DFT results

crystal; space group; method; result
MnThGe; No. 129; r2SCAN; net magnetization 0.0 μB per atom
Ga2MgGd2; No. 127; r2SCAN; E_f -0.6 eV per atom